Computed values

rhombohedral calcium niobium phosphide CaNbP2 [R-3m] was studied in PET-OMAD-S (machine-learned potential), where its lowest optical phonon at the zone centre (negative if imaginary) equals 153.4 cm⁻¹. tetragonal HfSi5Mo2Ru4 [I4/mmm] was studied in PET-OMAD-S (machine-learned potential), where its lowest optical phonon at the zone centre (negative if imaginary) equals 98.16 cm⁻¹.